Computed values

antipolar orthorhombic (Pbca) HfO2 doped with 12.5 cat.% Ce, in-plane lattice fixed to the polar phase's (111) plane at -2% biaxial strain, most stable orientation of this phase, one Hf28Ce4O64 special quasirandom structure
functional: HSE06 on r2SCAN+rVV10 geometries
remark: not checked against measurements
computed energy band gap (counting any defect levels): 4.10 eV

gaseous MgCp(iPr), name: (cyclopentadienyl)(isopropyl)magnesium
functional: binary-encounter-Bethe (BEB) theory on G0W0 levels//ωB97X-D3(BJ)
remark: this method missed its lab check
maximum total electron-impact ionization cross section: 24.4 Å²

pristine Ni(111), ordered monolayer of the phosphonic acid C12H24F3O3P (R-PO(OH)2 → RPO3H* + ½ H2, R = 12,12,12-trifluorododecyl), 3.85 molecules/nm², 1 per cell
functional: r2SCAN+rVV10 on rev-vdW-DF2 geometries
remark: not checked against measurements
reaction energy per molecule relative to the uncoated surface and gas-phase molecules (negative = favorable): -2.80 eV
work function of the bare surface: 5.00 eV

wurtzite GaN (P63mc), Mg on Ga's site next to Zn on Ga's site, charge -1, spin 1/2, about C1 symmetry, nucleus: Ga with 4 N at 1.93 to 1.95 Å, 3.64 Å from the atom with the most spin
functional: r2SCAN on HSE06 geometries
remark: the isotropic part lacks core polarization; in a test radical the isotropic part was over 25% off the all-electron value
⁶⁹Ga isotropic hyperfine coupling: -27.9 MHz
⁶⁹Ga anisotropic hyperfine parameter b (A∥ = a + 2b): 0.52 MHz

gas-phase reaction MoH2Cp2 + SiH(NH2)3 → MoH3Cp + Si(NH2)3(cyclo[CHCHCHCHCH]), second reactant: a molecular model of a hydride on nitride; surface modeled: silicon nitride
functional: r2SCAN-D4//ωB97X-D3(BJ)
remark: not checked against measurements
H(products) − H(reactants) at 298 K: 293.7 kJ/mol

diamond cubic Si (Fd-3m), interstitial Cl, charge 0, spin 1/2, about C2 symmetry, nucleus: Si with 4 Si at 2.35 to 2.36 Å, 3.25 Å from the atom with the most spin, mean of 2 alike
functional: DD-PBE0 on HSE06 geometries
remark: the cell is far too small for this state; sensitive to the k-mesh; the isotropic part lacks core polarization
²⁹Si isotropic hf coupling (Axx + Ayy + Azz)/3: -15.9 MHz
anisotropic HF interaction constant b for ²⁹Si (defined by A∥ = a + 2b): 0.34 MHz

amorphous In-Ga-Zn oxide (In:Ga:Zn = 1:3:2), In atom (with a share of the trapped electrons; neighbours O at 2.12, 2.14, 2.21 and 2.33 Å; nearest metal In at 2.91 Å; 1.77 Å from the defect) at an O vacancy (charge 0; the missing O was bonded to 2 In and 1 Ga; nearest metals In at 1.3 Å, In at 1.8 Å, Ga at 2.9 Å, Zn at 3.3 Å and Zn at 3.5 Å)
functional: HSE06 on r2SCAN geometries
remark: such values missed their lab check, which had only other elements; a learned potential made the glass
¹¹⁵In quadrupole coupling C_Q (eQV_zz/h): -204 MHz
ηQ: 0.75

decomposition of chemisorbed or physisorbed SiCl3F to surface-bound SiCl3 and F on Si/Ti-terminated Ti5Si3(0001)
functional: harmonic transition-state theory on r2SCAN+rVV10//rev-vdW-DF2
remark: the same calculation in rev-vdW-DF2 missed its lab check on barriers; run without spin, with rev-vdW-DF2's change with spin added; the program warned about an electronic state; the barrier may be too low, as DFT didn't follow the whole path
base-10 logarithm of the forward reaction rate constant in s⁻¹ at 200 °C: 8.2
base-10 logarithm of the forward reaction rate constant in s⁻¹ at 300 °C: 9.0
base-10 logarithm of the forward reaction rate constant in s⁻¹ at 400 °C: 9.5
log10 of the site-normalized backward rate constant in s⁻¹ at unit coverages, 300 °C: -6.4
log10 of the probability of reaction per surface impingement from the gas at 300 °C: 0.0

amorphous SiO2 (OH/Si = 1/6, modeled as Si36O75H6), reaction Si-OH + CH3OH → Si-OCH3 + H2O of one molecule with one Si-OH bond, one bond selected for low product energy, r = 1.62 Å, CN(attacked Si) = 4 O, CN(leaving O) = 1 H + 1 Si, angle at the leaving atom 115°
functional: rev-vdW-DF2 on r2SCAN+rVV10 geometries
remark: barely checked against measurements; the glass is a bond-switching model; probably about 0.2 eV too low, to judge by coupled cluster on molecules
ΔE‡ (relative to the separated gas molecule and glass): 0.94 eV
ΔE‡ relative to the molecule's lowest minimum beside the bond: 1.54 eV

a-Si2N2O terminated by NH2 (1.7 nm⁻²), OH (3.4 nm⁻²) and NH (3.4 nm⁻²), Hf atom (bonded to 4 Cl, and to 2 N of the surface) of intact adsorbed HfCl4, 0.85 nm⁻² coverage
functional: PBEsol ΔSCF on r2SCAN+rVV10 geometries
remark: its lab check passed, but had no case like this; one small patch, and a learned potential made the glass; the surface is metastable, as it has a lower form; its calibration, in a metal, may not carry over; less sure for a transition metal in a compound
EB(Hf 4f7/2) (adsorbate-free surface E_vac = 0, calibrated to one experimental line): 21.80 eV

the reaction SiHBr3* → SiHBr2* + Br* on Si-terminated ZrSi2(021) (axes c < a < b)
functional: RPBE//rev-vdW-DF2
remark: the saddle is mainly another motion than the bond's breaking
saddle-point energy with respect to the gaseous reactant: 0.64 eV

pristine Al(111), F atom (bonded to Al of the surface; one of 2 alike) of reacted MoF6 (split into F4Mo (on Al) and 2 × F (on Al)), 0.91 nm⁻² coverage
functional: RPBE ΔSCF on r2SCAN+rVV10 geometries
remark: not checked against measurements; other products may be lower
BE(F 1s) + Φ(adsorbate-free surface) − BE(F 1s, F bonded to Mo in MoF6 gas): -5.26 eV

ruthenium dioxide (RuO2) (No. 136), S interstitial, most stable site, S next to 3 O, host Ru displaced off the lattice sites, S taken from H2S with release of H2
functional: PBEsol on rescaled r2SCAN geometries
remark: not checked against measurements; run without spin, though r2SCAN would give the crystal moments
solution energy without ZPE correction: 3.97 eV
zero-point-corrected dissolution energy (zero-point term from r²SCAN): 3.95 eV

gaseous MoOS, name: oxosulfidomolybdenum
functional: binary-encounter-Bethe (BEB) theory on G0W0 levels//ωB97X-D3(BJ)
remark: not checked against measurements
Maxwellian electron-impact ionization rate coefficient at Te = 2 eV: 6.2e-16 m³/s
Maxwellian electron-impact ionization rate coefficient at Te = 3 eV: 4.1e-15 m³/s
Maxwellian electron-impact ionization rate coefficient at Te = 5 eV: 2.2e-14 m³/s
Maxwellian electron-impact ionization rate coefficient at Te = 10 eV: 9.5e-14 m³/s

a 2-atom Pd cluster on bare rutile TiO2(110), lowest flat-lying form
functional: r2SCAN+rVV10
remark: depends on the slab's thickness
closest Pd···Pd contact within the cluster: 2.62 Å
shortest distance to a surface O atom: 2.05 Å
cluster net charge from Bader analysis: 0.36 e
cluster net spin magnetic moment from Hirshfeld analysis: 0.0 Bohr magnetons
energy to detach the cluster from the support with its shape held frozen (positive if bound): 3.28 eV

gaseous nPrCOOH, name: butyric acid
functional: binary-encounter-Bethe (BEB) theory on G0W0 levels//ωB97X-D3(BJ)
remark: not checked against measurements
Maxwellian electron-impact ionization rate coefficient at Te = 2 eV: 1.5e-16 m³/s
Maxwellian electron-impact ionization rate coefficient at Te = 3 eV: 1.6e-15 m³/s
Maxwellian electron-impact ionization rate coefficient at Te = 5 eV: 1.3e-14 m³/s
Maxwellian electron-impact ionization rate coefficient at Te = 10 eV: 8.1e-14 m³/s

amorphous In-Ga oxide (In:Ga = 2:1), O atom (bonded to 3 In and 1 Ga; to 2 In and 1 Ga without the defect; 2.93 Å from the defect) at an O vacancy with one H 2.6 Å away (charge -1; as H on metal; the missing O was bonded to 3 In and 1 Ga; the metals nearest to the vacant site are In at 1.7 Å, Ga at 2.2 Å, In at 2.2 Å, Ga at 2.5 Å and Ga at 3.5 Å)
functional: LAK on r2SCAN geometries
remark: such values missed their lab check; a learned potential made the glass; metals trap two of the electrons, and in HSE06 such forms are almost never as stable as charge +1
¹⁷O quadrupole coupling constant (C_Q): 3.74 MHz

cobalt interstitial in amorphous Na2Si2O5, net charge 0, mean of the cells
functional: DFT-r2SCAN
remark: a learned potential made the glass
Bader net charge qB of Co at the initial site of the migration path: 0.34 e
N↑ − N↓ in the initial state of migration: 1 Bohr magnetons
NN distance of Co (initial state, IS, of the migration path): 1.83 Å
initial-state strain energy of the glass matrix for migration: 3.44 eV

Si0.5Ge0.5(100), with OH on each dimer's Si and H on its Ge, on alternate sides of the row, etch step (*Ge)2(*GeH)Si(OH) + H2O(g) → (*Ge)(*GeH)Si(OH)2 + *GeH (H2O breaking the Si-Ge back bond), at the Si that starts bonded to O at 1.66, Ge at 2.38, Ge at 2.39 and Ge at 2.46 Å, whose 2.39 Å bond breaks, 1.22 nm² cell
functional: HSE06-D3(BJ)//r2SCAN+rVV10
remark: r2SCAN+rVV10 missed its lab check on barriers; one random arrangement of the alloy
E_act (adsorbed reactants → TS): 1.54 eV
E(TS) − E(separated reactants): 0.92 eV
reverse barrier: 1.21 eV

rocksalt-structured GaN with 25% of its cation sites taken by Be and 25% by Zr, fully relaxed Ga24Be12Zr12N48 supercell, one special quasi-random structure
functional: r2SCAN+rVV10
average Bader charge of Ga: 1.69 e
average Bader charge of Zr: 2.38 e
average Bader charge of Be: 1.73 e
average Bader charge of N: -1.87 e

transition state of the gas-phase ligand metathesis of SnCl2 with SiH2I2 yielding SnClI and SiH2ClI, singlet PES
functional: ωB97X-D3(BJ)
r(Si–Cl) for the bond being formed: 2.32 Å
Mayer bond index for the forming Si-Cl bond: 0.68

protonolysis reaction SiHCl2OH(g) + H2O(g) → SiCl2(OH)2(g) + H2(g)
functional: transition-state theory with Eckart tunneling on ωB97M-V//ωB97X-D3(BJ)
remark: this method missed its lab check on rates
log10 rate constant (cm3 molecule-1 s-1, 100 °C, high-P limit): -31.9
log10 rate constant (cm3 molecule-1 s-1, 200 °C, high-P limit): -28.2
log10 rate constant (cm3 molecule-1 s-1, 300 °C, high-P limit): -25.7
log10 rate constant (cm3 molecule-1 s-1, 400 °C, high-P limit): -23.9

otherwise H-covered InN(0001), reaction AlCl3(g) + NH2* → NH(AlCl2)* + HCl(g) (exchange with a surface group; the two bonds swap partners) at a surface In atom, H on three top atoms in four, a neighbouring In bears H, 1.30 nm² cell
functional: HSE06-D3(BJ)//r2SCAN+rVV10
remark: not checked against measurements; a higher saddle may lie on the way; other bonds change too; the saddle covers only a later part of the step; the saddle covers only part of the step; the saddle may be that of another motion; the surface rearranged as it relaxed
backward barrier from an intermediate: 0.71 eV

the aqueous cleavage of the Si-Cl bond of Si(OSiH3)(OH)2-Cl (a cluster model of SiO2 with leftover Cl) by HF, 3 further explicit waters, etchant at 1 mol/L, associative path
functional: LC-ωPBE-D3(BJ)/SMD//B3LYP-D4
remark: this method missed its lab check
reactant-complex free energy at 25 °C, referenced to the free reactants: 17.4 kJ/mol

the reaction CH2C(O)CHC(O)O* → CHC(O)CHC(O)O* + H* on Pt(111)
functional: r2SCAN+rVV10//rev-vdW-DF2
remark: not checked against measurements
ΔEr (each adsorbed species calculated separately): 0.18 eV

reaction Ru(C2H5)Cp(CO)2* → Ru(C2H4)Cp(CO)2* + H* on Ru(10-11)
functional: rev-vdW-DF2
remark: the barrier may be far too high, as the path may not begin at the reactant's lowest pose
change in forward activation energy on including zero-point energy: -0.10 eV

amorphous In-Ga-Zn oxide (In:Ga:Zn = 2:3:1), Ga atom (neighbours O at 1.82, 1.87 and 1.89 Å; nearest metal Zn at 2.79 Å; 2.0 Å from the defect) with the most spin in its sphere at an O vacancy (charge +1; the missing O was bonded to 1 In and 2 Ga; nearest metals In at 1.4 Å, Ga at 2.0 Å, Ga at 2.4 Å, In at 3.3 Å and Zn at 3.5 Å)
functional: DFT-r2SCAN
remark: a learned potential made the glass; this form is never the stable one in HSE06
s-orbital spin population in the atom's PAW sphere: 0.070 electrons
α minus β p-electron population in the atom's PAW sphere: 0.091 electrons
l = 2 spin population in the atom's PAW augmentation sphere: 0.009 electrons

the reaction CHC(O)CHC(CH)O* + O* → CHC(O)CC(CH)O* + OH* on Ir(100)
functional: harmonic transition-state theory on r2SCAN+rVV10//rev-vdW-DF2
remark: the same calculation in rev-vdW-DF2 missed its lab check on barriers
log10 of the forward reaction rate per site in s⁻¹ at unit coverages and 200 °C: -3.2
log10 of the forward reaction rate per site in s⁻¹ at unit coverages and 300 °C: -0.3
log10 of the forward reaction rate per site in s⁻¹ at unit coverages and 400 °C: 1.7
log10 of the site-normalized backward rate constant in s⁻¹ at unit coverages, 300 °C: -4.9

CuAu-I ordered In0.5Ga0.5As, Be–vacancy defect pair (Be(Ga)–v(As)), In and Ga in alternate (001) planes (the real alloy is mostly random), charge 0, Cs symmetry, local vibrational mode: the 2nd highest of 3
functional: HSE06 at r2SCAN's lattice
ω_harm (64-site cell, 1 k-point): 528 cm⁻¹

pristine Cu(111), surface Cu atom (bonded to 9 Cu, and to Al of the adsorbate; level with the adsorbate-free surface's top heavy atom; one of 3 alike) beside the adsorbed product of the step AlMe2* → AlMe* + Me* (earlier: AlMe3 monomer dissociates at its bond to Me), 1.14 nm⁻² coverage
functional: PBEsol ΔSCF on r2SCAN+rVV10 geometries
remark: its lab check passed, but had no case like this; the product may have lower forms
Cu 2p3/2 binding energy (referenced to the Fermi level, calibrated to one measured line): 932.95 eV
Cu 2p3/2 binding energy shift relative to the substrate peak: 0.13 eV

2H-aluminum nitride, Zn–Zr defect pair (Zn(Al)–Zr(Al)), charge -1, spin 1/2, about Cs symmetry, nucleus: Zn with 4 N at 1.99 to 2.06 Å, part of the defect, 2.87 Å from the atom with the most spin
functional: DFT-HSE06
spin density integrated over the atom's Voronoi cell: 0.019 electrons
net p-electron spin within the atom's projector augmented-wave sphere: 0.001 electrons
d contribution to the site's PAW-sphere spin magnetisation: 0.004 electrons

H-terminated Ge(110) (one H per surface Ge atom), etch step F2(g) → F (on the site's neighbour Ge) + F (on the site's own Ge), with the surface's Ge-Ge (the named bond) parted (the first reaction of F2 near the Ge-Ge chain bond of (*Ge)(*GeH)2GeF), computational cell spanning 1.36 nm² in the surface plane
functional: r2SCAN+rVV10
remark: its k-points omit Γ, so the gap may be too wide
pre-reaction highest occupied energy level of the slab with respect to vacuum: -5.18 eV
lowest unoccupied level of the slab relative to the vacuum level before reaction: -3.05 eV